Calculated properties

## Au3Ga (#44)
r2SCAN results
calculated electronic band gap Eg with SOC included: 0.00 eV

## InPd4Sc2Sn (#166)
r2SCAN results
CIELAB lightness L*: 68
CIELAB a* (+ red, − green): 15
colour coordinate b*: 6
CIE 1976 a,b chroma: 16

## K3Pd3As2 (R-3m)
r2SCAN+rVV10 results
ε2^inter(0.5 eV): 35
ε2^inter(0.75 eV): 18
ε2^inter(1 eV): 11
ε2^inter(1.25 eV): 9.5
ε2^inter(1.5 eV): 8.4
ε2^inter(2 eV): 3.7

## CuS (#216)
r2SCAN results
Cu 3d orbital occupancy per atom: 9.5
mean energy of the filled copper 3d states measured from the Fermi level: -2.76 eV
S 3p orbital occupancy per atom: 4.8
mean energy of the filled sulfur 3p states measured from the Fermi level: -3.55 eV

## CuGeSe3 (#11)
r2SCAN+rVV10 results
mean energy of the filled selenium 4p states measured from the Fermi level: -3.33 eV

## Sc2RuB6 (Pbam)
r2SCAN results
CIELAB lightness L*: 75
CIELAB a* (+ red, − green): 3
colour coordinate b*: -1
CIE 1976 a,b chroma: 3

## LaMnGe2 (Cmcm)
r2SCAN results
ρλ along the worst axis: 45.3 ×10⁻¹⁶ Ω m²

## FeNi6W2 (#12)
r2SCAN results
W 5d partial density of states at the Fermi level per eV per W atom: 0.91
Fe 3d partial density of states at the Fermi level per eV per Fe atom: 0.77
Ni 3d partial density of states at the Fermi level per eV per Ni atom: 0.74